r2SCAN with HSE06 band edges run on K₃ErSi₃O₈(OH)₂ (space group Pnma), point defect Ba_K, Wyckoff 4c, x = 0.13, y = 0.25, z = 0.08 (remark: 4f levels left out) finished: (+1/0) thermodynamic transition level above the valence band edge = 6.44 eV, (+1/0) thermodynamic transition level below the conduction band edge = 0.09 eV
r2SCAN+rVV10 run on La4SiAs2Se (space group P2/m), neutral As vacancy, site 1g at 0.5 0 0.5, As-rich finished: formation energy = 3.6 eV
r2SCAN meta-GGA run on NaNbS₂ (space group P6₃/mmc), (10-14) slab, S termination above S finished: direction-averaged surface stress (tensile positive) = 0.7 N/m
HSE06 hybrid DFT run on CuMnVO4 (space group Cmcm), (010) surface, ending in half a plane of O over Cu, V, 2 O, 2 Mn, 2 O, V, Cu and 4 O, from the bulk band edges finished: ionization potential = 6.5 eV
r2SCAN with HSE06 band edges run on SrAl₂S₄ (space group Fddd), point defect Eu_Sr, Wyckoff 8a (0.12, 0.12, 0.12), at the chemical potential limit that most favors the defect finished: defect formation energy E^f for a mid-gap Fermi level = -0.08 eV
r2SCAN meta-GGA run on CuP₂ (space group P2₁/c), (001) slab, CuP termination above P finished: direction-averaged surface stress (tensile positive) = 1.1 N/m
r2SCAN+U run on KMnHP₃O₁₀ (space group C2/c), (10-1) slab, O (out of PO) termination above P (out of PO) and 2 O finished: direction-averaged surface stress (tensile positive) = 1.2 N/m
HSE06 hybrid DFT run on c-Si, In_Si–Te_Si pair finished: complex binding energy (energy cost of separating the pair) for E_F at the VBM = 1.21 eV, complex binding energy (energy cost of separating the pair) for E_F at midgap = 1.35 eV, complex binding energy (energy cost of separating the pair) for E_F at the CBM = 0.89 eV, complex binding energy (energy cost of separating the pair) for neutral defects = 1.89 eV
HSE06 hybrid DFT run on Ca2ZnO3 (space group Cmc21), interstitial H finished: (+1/-1) thermodynamic transition level above the valence band edge = 3.38 eV, (+1/-1) thermodynamic transition level below the conduction band edge = 0.69 eV
r2SCAN meta-GGA run on β-Si₃N₄ (space group P6₃/m), C_N–Hᵢ pair finished: metastable (-1/-2) thermodynamic transition level above the valence band edge = 2.80 eV
r2SCAN meta-GGA run on ScZrMo4 (space group F-43m), dilute Si solute (remark: it replaces Mo) finished: E_sol at the solubility limit = 0.94 eV, volume change = -3.5 Å³ per solute atom
r2SCAN meta-GGA run on ordered ZnTe₀.₂₅Se₀.₅S₀.₂₅ (space group I-42m), neutral point defect V_Zn, zinc-rich environment finished: net moment change = 0.0 μ_B
r2SCAN meta-GGA run on Zr₅Pb₃S (space group P6₃/mcm), isolated Ca solute atom (remark: it replaces Zr; with a chemical potential of -0.8 eV for the replaced atom) finished: solution energy relative to the elemental solute = -1.07 eV
r2SCAN meta-GGA run on Mo₃S₄ (space group P-1) finished: minimum Mo–S interatomic distance = 2.36 Å
HSE06 hybrid DFT run on InGaO3 (space group R-3), Mg on Ga's site (remark: further charges may be stable) finished: (+1/0) thermodynamic transition level above the valence band edge = 0.09 eV, (+1/0) thermodynamic transition level below the conduction band edge = 3.33 eV, (0/-1) thermodynamic transition level above the valence band edge = 0.61 eV, (0/-1) thermodynamic transition level below the conduction band edge = 2.81 eV
r2SCAN with HSE06 band edges run on Na2Cu4S3 (space group C2/m), Mg on Na's site, site 4i at 0.17 0 0.34 (remark: further charges may be stable) finished: (+1/-1) thermodynamic transition level above the valence band edge = 0.71 eV, (+1/-1) thermodynamic transition level below the conduction band edge = 0.07 eV